gaseous PdOBr, name: bromooxopalladium by ωB97X-D3(BJ) -> Pd-O distance 1.756 Å, Pd-Br distance 2.367 Å, Br-Pd-O angle 180 degrees